Calculated properties

Calculations on a Ga atom (bonded to 5 O; to 4 O without the defect; 2.47 Å from the defect) at interstitial H (charge +1; as a hydroxyl; nearest metals Ga at 2.3 Å, Ga at 2.5 Å, In at 3.2 Å, Ga at 3.4 Å and In at 3.5 Å) in amorphous InGaZnO₄ generated with a cooling rate of 270 K/ps with r2SCAN (remark: such values missed their lab check; a learned potential made the glass; includes a lasting rearrangement of the glass) yield a C_Q(⁷¹Ga) of 19.7 MHz and an EFG asymmetry parameter η of 0.46. Calculations on a Ga atom (bonded to 4 O; 3.92 Å from the defect) at interstitial H (charge -1; as a hydroxyl; nearest metals Ga at 2.3 Å, In at 2.4 Å, Ga at 2.6 Å, Zn at 2.6 Å and In at 2.6 Å) in amorphous In-Ga-Zn-O (In:Ga:Zn = 1:2:1) with HSE06 on r2SCAN geometries (remark: such values missed their lab check; a learned potential made the glass; metals trap two of the electrons, and in HSE06 such forms are almost never as stable as charge +1; includes a lasting rearrangement of the glass) yield a C_Q(⁷¹Ga) of -20.0 MHz. With r2SCAN, we obtain for a Ga atom (bonded to 4 O at 1.79 to 1.91 Å) in amorphous In-Ga-Zn oxide (In:Ga:Zn = 1:3:2) (defect-free, quenched sample 5) (remark: such values missed their lab check; a learned potential made the glass) a C_Q(⁷¹Ga) of 22.3 MHz and an EFG asymmetry parameter η of 0.60. With HSE06 on r2SCAN geometries, we obtain for a Ga atom (bonded to 4 O; 3.94 Å from the defect) at an O vacancy (charge +2; the missing O was bonded to 3 Ga; nearest metals Ga at 2.2 Å, Ga at 2.3 Å, Ga at 2.7 Å, Ga at 3.3 Å and Ga at 3.8 Å) in amorphous Ga2O3 (remark: such values missed their lab check; a learned potential made the glass) a C_Q(⁷¹Ga) of -19.8 MHz. Calculations on a Ga atom (bonded to 4 O at 1.81 to 1.88 Å) in amorphous oxide of In and Ga in the atomic ratio 1:1 (defect-free, quenched sample 3) with LAK on r2SCAN geometries (remark: such values missed their lab check; a learned potential made the glass) yield a C_Q(⁷¹Ga) of 10.1 MHz. Calculations on a Ga atom (bonded to 4 O; 3.29 Å from the defect) at interstitial H (charge -1; as H on metal; nearest metals In at 1.8 Å, In at 1.9 Å, Zn at 3.1 Å, In at 3.3 Å and Ga at 3.3 Å) in amorphous In-Ga-Zn-O (In:Ga:Zn = 4:1:1) with LAK on r2SCAN geometries (remark: such values missed their lab check; a learned potential made the glass; usually not the lowest form at this charge) yield a C_Q(⁷¹Ga) of -11.1 MHz. Calculations on a Ga atom (bonded to 4 O at 1.81 to 1.87 Å) (the lower in coupling of 2 such) in amorphous In-Ga-Zn-O (In:Ga:Zn = 2:2:1) (defect-free, quenched sample 8) with r2SCAN with semicore states (remark: such values missed their lab check; a learned potential made the glass) yield a C_Q(⁷¹Ga) of -18.8 MHz. With LAK on r2SCAN geometries, we obtain for a Ga atom (bonded to 5 O; 3.92 Å from the defect) at an O vacancy (charge 0; the missing O was bonded to 2 In and 1 Zn; nearest metals In at 1.7 Å, Zn at 1.8 Å, In at 1.9 Å, In at 3.3 Å and Zn at 3.3 Å) in amorphous In-Ga-Zn-O (In:Ga:Zn = 3:1:1) (remark: such values missed their lab check; a learned potential made the glass; it may ionize in a larger cell; includes a lasting rearrangement of the glass) a C_Q(⁷¹Ga) of 15.9 MHz. With HSE06 on r2SCAN geometries, we obtain for a Ga atom (bonded to 4 O; 2.67 Å from the defect) at interstitial H (charge +1; as a hydroxyl; nearest metals Ga at 2.3 Å, In at 2.5 Å, Ga at 2.7 Å, Ga at 2.8 Å and In at 3.1 Å) in amorphous In-Ga oxide (In:Ga = 1:2) (remark: such values missed their lab check; a learned potential made the glass) a C_Q(⁷¹Ga) of 6.3 MHz. With HSE06 on r2SCAN geometries, we obtain for a Ga atom (bonded to 4 O; to 5 O without the defect; 3.67 Å from the defect) at interstitial H (charge +1; as a hydroxyl; nearest metals Ga at 2.4 Å, Ga at 2.5 Å, Zn at 2.8 Å, Zn at 2.9 Å and Zn at 3.3 Å) in amorphous Ga-Zn oxide (Ga:Zn = 2:1) (remark: such values missed their lab check; a learned potential made the glass; includes a lasting rearrangement of the glass) a C_Q(⁷¹Ga) of 14.7 MHz. Calculations on a Ga atom (bonded to 4 O; 3.68 Å from the defect) at an O vacancy holding two H (charge 0; as two H on metals; the missing O was bonded to 2 Ga and 1 Zn; nearest metals Ga at 1.8 Å, Zn at 1.9 Å, Ga at 2.2 Å, Zn at 3.2 Å and Ga at 3.2 Å) in amorphous oxide of Ga and Zn in the atomic ratio 1:1 with HSE06 on r2SCAN geometries (remark: such values missed their lab check; a learned potential made the glass) yield a C_Q(⁷¹Ga) of 18.4 MHz.